Simulation summary

Within detailed balance with unit sticking on optB88-vdW//rev-vdW-DF2, Mo(PhEt)2 adsorbed on Mo(321) (PhEt: ethylbenzene) (remark: the same calculation in rev-vdW-DF2 missed its lab check on binding energies) is found to have a log10 of the rate constant for desorption in s⁻¹ at 200 °C of -41.9, a log10 of the rate constant for desorption in s⁻¹ at 300 °C of -31.4 and a log10 of the rate constant for desorption in s⁻¹ at 400 °C of -24.2.

Within detailed balance with unit sticking on RPBE//rev-vdW-DF2, BH₃/Ru(101̄1) (remark: the same calculation in rev-vdW-DF2 missed its lab check on binding energies) is found to have a log10 of the rate constant for desorption in s⁻¹ at 200 °C of -9.0, a log10 of the rate constant for desorption in s⁻¹ at 300 °C of -4.5 and a log10 of the rate constant for desorption in s⁻¹ at 400 °C of -1.4.